Computed values

Compound	Space group	Case	Functional	Remark	Result	measured
Sr2CuWO6	I4/m	-	r²SCAN+U	-	calculated band gap Eg 2.13 eV	-
Bi2OSe2	P4/nmm	temperature: 600, carriers: holes, doping: 19	DFT-r2SCAN	-	hole mobility μh at 600 K along the second-highest-mobility axis (AMSET) 69 cm²/(V s); relative contribution of polar optical phonons to hole scattering in the pure crystal at 600 K 96 %; 1/τ_POP (holes, pure crystal, 600 K) 156.9 per ps; μh (p = 10¹⁹ cm⁻³, 600 K, AMSET) 45 cm²/(V s); p-type conductivity at p = 10¹⁹ cm⁻³ and 600 K (AMSET) 83 S/cm; (S²σ)_max for hole doping along the highest-PF axis (AMSET, T = 600 K) 21.2 μW/(cm K²)	-
SrHg2Sn2	C2/m	-	r²SCAN+rVV10	-	volumetric mass density 8.72 g cm⁻³; decomposition energy (negative if stable) -17 meV per atom; cohesive energy of the solid 2.50 eV/atom; electronic density of states at the Fermi level N(EF) 0.20 per eV per atom	-
AgZn2InTe4	I-4	-	DFT-r2SCAN	-	volume 31.1 Å³/atom	-
Mg2Ir2Ge	Immm	-	DFT-r2SCAN	-	magnetic moment per atom 0.00 μB/atom	-
BaSi4O9	P321	-	r²SCAN, Reuss's bound at 300 K	-	r2SCAN Reuss-averaged bulk modulus at 300 K 118.0 GPa	-
CuNiMnO4	Imma	-	Boltzmann equation in r²SCAN+U	without scattering by spins	ratio of κph along the most conductive direction to that along the least conductive (300 K, Boltzmann equation, r²SCAN+U) 2.22; minimum over directions of the lattice thermal conductivity κl at 300 K from Boltzmann transport using r2SCAN with a Hubbard U correction 4.11 W/(m·K); Tr(κph)/3 at 300 K from the phonon Boltzmann equation at the r2SCAN+U level 6.35 W/(m·K); κl,avg at T = 300 K and grain size d = 20 nm from r²SCAN+U 3.13 W/(m·K)	-
W3MoSe8	P-6m2	-	DFT-HSE06	-	calculated band gap Eg 1.43 eV	-
K2PdAs2	Cmcm	-	DFT-r2SCAN	-	rigidity modulus 12 GPa; E-modulus 32 GPa	-
Sr2AuSb	Fm-3m	(110) surface	r²SCAN+rVV10	-	γ_surf 0.70 J/m²	-
AlSiP	P3m1	temperature: 600, bands: hse06, carriers: electrons, doping: 19	AMSET without the carriers' screening of phonons (r²SCAN's bands fitted to HSE06's, with spin-orbit coupling)	-	electron mobility at 600 K (AMSET) 170 cm²/(V s); AMSET electron mobility along the second-best axis at 600 K 165 cm²/(V s); Fröhlich scattering fraction for electrons in the impurity-free crystal at 600 K 80 %; polar optical phonon scattering rate of electrons in the pure crystal at 600 K 22.2 per ps; AMSET-calculated mobility at 600 K for an electron concentration of 10¹⁹ cm⁻³ 89 cm²/(V s); electrical conductivity at an electron concentration of 10¹⁹ cm⁻³ and 600 K (AMSET) 143 S/cm	-
PbZn2O4	Imma	-	DFT-HSE06	-	calculated minimum direct band gap 1.80 eV; calculated band gap including spin-orbit coupling 1.82 eV; volumetric mass density 7.76 g cm⁻³; decomposition energy (negative if stable) 35 meV per atom	-
Tl2S3	Cmc21	-	DFT-r2SCAN	-	volume 27.1 Å³/atom	-
Nb5Al2C3	R-3m	-	DFT-r2SCAN	-	volume 13.9 Å³/atom	-
Ag2HgGeSeS3	Cm	-	a learned potential, harmonic, on a structure that the potential relaxed and DFT didn't	-	frequency of the softest zone-centre optic mode with a machine-learning interatomic potential (negative when imaginary) 17 cm-1; highest Γ-point phonon frequency without LO-TO splitting (machine-learning potential) 396 cm-1; phonon ω_min over cell-doubling q (ML potential, < 0 if imaginary) 15 cm-1; largest imaginary phonon frequency from a machine-learning potential (given as negative, 0 if none) 0 cm-1; upper limit of the phonon spectrum predicted by an ML potential 414 cm-1; first moment of the normalised phonon DOS from a machine-learned potential 170 cm-1	-
ScTi2N2	R-3m	-	DFT-r2SCAN	-	volumetric mass density 4.68 g cm⁻³; decomposition energy (negative if stable) 48 meV per atom; cohesive energy of the solid 6.29 eV/atom; electronic density of states at the Fermi level N(EF) 0.55 per eV per atom	-
AgMg2InSe4	Pmn2_1	temperature: 300	DFT-PBEsol	-	lattice thermal conductivity along the most conductive direction at 300 K from the Boltzmann transport equation with PBEsol 1.83 W/(m·K); average lattice thermal conductivity of the isotopically pure crystal at 300 K (BTE, PBEsol) 1.71 W/(m·K); four-phonon scattering fraction for heat-carrying phonons at 300 K (BTE, PBEsol) 25.4 %; phonon mean free path at 50% cumulative lattice thermal conductivity at 300 K (BTE, PBEsol) 49.1 nm; lattice thermal conductivity along the a axis at 300 K from the Boltzmann transport equation with the PBEsol functional 1.75 W/(m·K); PBEsol phonon thermal conductivity in the b direction at 300 K from Boltzmann transport theory 1.48 W/(m·K)	-
MgHgO2	R-3m	-	r²SCANh	-	formation energy from the elements -1.68 eV/atom	-
Y2Rh3In	R-3m	-	DFT-r2SCAN	-	bulk modulus B 132 GPa	-
HfZrTi2Sb2	I4mm	-	DFT-PBEsol	-	volume 19.8 Å³/atom	-
Zr3N4	Cmcm	-	DFT-r2SCAN	-	formation energy from the elements -1.78 eV/atom	-
chalcopyrite CdSiAs2	I-42d	-	r²SCAN+rVV10	-	volumetric mass density 5.09 g cm⁻³; decomposition energy (negative if stable) -49 meV per atom; cohesive energy of the solid 3.26 eV/atom	density 5.117 g/cm³ (chalcopyrite, X-ray)
HfZr2C2	Fddd	(013) surface	DFT-r2SCAN	-	γ_surf 1.93 J/m²	-
CaCo2Si2	I4/mmm	-	DFT-PBEsol	-	electrical resistivity of a square nanowire 8 nm wide at 300 K 21.1 uOhm cm	-
MnO2	P-31m	-	r²SCAN+U	without scattering by spins	κL along a at 300 K (BTE, r2SCAN+U) 37.86 W/(m·K); lattice thermal conductivity along the b axis at 300 K (BTE, r2SCAN+U) 37.86 W/(m·K); c-axis lattice thermal conductivity at 300 K from the Boltzmann transport equation with r2SCAN+U 37.54 W/(m·K); r2SCAN+U Boltzmann-transport lattice thermal conductivity κl along the highest-κ direction at 300 K 37.86 W/(m·K); κl,avg (300 K, isotopically pure, BTE, r²SCAN+U) 37.81 W/(m·K)	MnO2 (phase not stated): thermal conductivity 7.234 W/(m K) (298 K); MnO2 (α, I4/m): thermal conductivity 0.65 W/(m K) (300 K, n-type, hydrothermally synthesized sample)
Sc6ZnTe2	P-62m	-	DFT (LDA)	-	volumetric mass density 5.25 g cm⁻³; decomposition energy (negative if stable) 0 meV per atom; electronic density of states at the Fermi level N(EF) 1.08 per eV per atom	-
NaInSn2	P2_12_12_1	-	DFT-HSE06	-	calculated minimum direct band gap 0.76 eV	-
Fe2AlB2 MAB phase	-	-	G0W0@PBEsol	-	excited-electron lifetime at 2 eV from one-shot GW on top of PBEsol 4.9 fs; electron inelastic mean free path at 2 eV (G0W0 on top of PBEsol) 1.8 nm; electron inelastic mean free path at 5 eV (G0W0 on top of PBEsol) 1.4 nm; PBEsol+G0W0 quasiparticle lifetime of holes 2 eV below the Fermi level 3.4 fs; hole inelastic mean free path at 2 eV (G0W0 on top of PBEsol) 0.8 nm; majority-to-minority electron IMFP ratio λ↑/λ↓ at 2 eV from G₀W₀ with a PBEsol starting point 2.05	-
FeGa3	P4_2/mnm	temperature: 300, mass of: Fe, mass: 300.0	Boltzmann equation in the hybrid HSE06, with Fe's mass set to 300	-	coherence fraction κC/κL at 300 K (HSE06 phonon BTE, one element's mass changed) 3.77 %; Γ_4ph/Γ_total of heat-carrying modes (300 K, BTE, HSE06, modified mass for one element) 3.5 %; phonon mean free path at 50% cumulative lattice thermal conductivity at 300 K (BTE, HSE06, one element's mass changed) 53.4 nm; κ_lat(300 K) along the a axis from the BTE with HSE06 force constants and mass substitution on one element 5.96 W/(m·K); HSE06 phonon thermal conductivity in the b direction at 300 K from Boltzmann transport theory with one element's mass artificially altered 5.96 W/(m·K); c-axis κL at 300 K (HSE06, phonon BTE, one element's mass modified) 4.89 W/(m·K)	-
wurtsalt ZnZrN2	P3m1	element: Zn	r²SCAN, harmonic	-	softest optical mode frequency at the Γ point (r2SCAN, negative for an unstable mode) 100 cm-1; r2SCAN maximum zone-center phonon frequency without the nonanalytic correction 688 cm-1; r2SCAN minimum phonon frequency ω_min over cell-doubling modes (< 0 if imaginary) 59 cm-1; frequency of the most unstable phonon mode from r2SCAN (negative, or 0 if all modes are stable) 0 cm-1; highest frequency in the r²SCAN phonon dispersion 735 cm-1; average phonon frequency ⟨ω⟩ calculated with r2SCAN 340 cm-1	-
CaAu2Si2	I4/mmm	-	DFT-r2SCAN	-	plasma energy ħω_p (r2SCAN) 5.70 eV; ρ(300 K) for 8 nm × 8 nm wire from r2SCAN 25.7 uOhm cm; ρph(77 K) from Ziman's formula with r2SCAN 2.39 uOhm cm; r2SCAN Drude scattering time τ at 300 K 11.3 fs; temperature coefficient of resistivity (TCR) due to electron-phonon scattering at 300 K, calculated with r2SCAN 0.363 % per K; maximum-to-minimum directional resistivity ratio from the r²SCAN functional 1.55	-
HoTaC2	R-3m	-	DFT-r2SCAN	-	volume 13.0 Å³/atom	-